gaseous Mg(OH)(OEt), name: ethoxo(hydroxo)magnesium
functional: r2SCAN-D4//ωB97X-D3(BJ)
remark: not checked against measurements
vertical IP: 8.91 eV
IP_ad: 8.68 eV
EA_ad: 0.49 eV
VDE (anion): 1.21 eV

gaseous WF6(NMe3), name: hexafluoro(trimethylamine)tungsten
functional: PBE0-D3(BJ)//ωB97X-D3(BJ)
remark: not checked against measurements
vertical IP: 11.06 eV
AIE (cation is a loosely bound fragment complex): 7.73 eV
vertical electron affinity (VEA): 1.54 eV
AEA to a weakly bound anionic complex of fragments: 2.75 eV
vertical detachment energy (VDE) of the anion as a loosely bound fragment complex: 3.65 eV

gaseous RhI, name: rhodium monoiodide
functional: ωB97M-V//ωB97X-D3(BJ)
remark: not checked against measurements; includes a large, rough spin-orbit shift
vertical IP: 8.27 eV

gaseous SnMeI, name: iodo(methyl)tin
functional: PBE0-D3(BJ)//ωB97X-D3(BJ)
remark: not checked against measurements
vertical IP: 8.31 eV
IP_ad: 8.14 eV
EA_ad: 1.40 eV

gaseous Ru(O)H2, name: dihydridooxoruthenium
functional: PBE0-D3(BJ)//ωB97X-D3(BJ)
remark: not checked against measurements
vertical IP: 9.38 eV
adiabatic ionization energy (rearranged cation): 7.94 eV
vertical electron affinity (VEA): 1.14 eV
EA_ad: 1.57 eV
VDE (anion): 1.98 eV

gaseous MoH(CO)5, name: pentacarbonylhydridomolybdenum
functional: B2GP-PLYP-D3(BJ)//ωB97X-D3(BJ)
remark: not checked against measurements
vertical IP: 8.34 eV
IP_ad: 7.28 eV
vertical electron affinity (VEA): 2.82 eV
EA_ad: 3.35 eV
VDE (anion): 3.72 eV

gaseous V(NH2)3, name: triamidovanadium
functional: B2GP-PLYP-D3(BJ)//ωB97X-D3(BJ)
remark: not checked against measurements; spin-contaminated
vertical IP: 7.52 eV

gaseous C2HCl3, name: trichloroethylene
functional: ωB97M-V//ωB97X-D3(BJ)
vertical IP: 9.49 eV
IP_ad: 9.20 eV
EA_ad: 0.43 eV